DFT results

With SevenNet-0 (machine-learned potential), we obtain for TiAgAl2 intermetallic (space group P4/mmm) a C44 of 29.12 GPa, a VRH Poisson's ratio of 0.368, a longitudinal acoustic velocity (polycrystalline average) of 4.813 km s⁻¹, an aggregate shear-wave velocity VS of 2.199 km s⁻¹ and a θD from elastic constants of 289.2 K.
With PBE+D3(BJ), we obtain for As8Te9 (space group R-3m) an atomic volume of 26 Å³/atom.
Calculations on molybdenum niobium sulfide (Mo3NbS8) (space group P-6m2) with r2SCAN+rVV10 yield a density of electronic states g(E) within roughly 0.4 eV on either side of the Fermi level of 0.194 states/eV per atom.
Calculations on hafnium zirconium niobium oxide (HfZr2NbO8) (space group P-4m2) (-0.75% (001) biaxial strain) with PET-OMAD-S (machine-learned potential) yield an atomic volume of 11 Å³/atom.